Simulation summary

At the LDA level, Mg2PCl (P3m1, trigonal) shows an effective mass of electrons of 0.24 m0.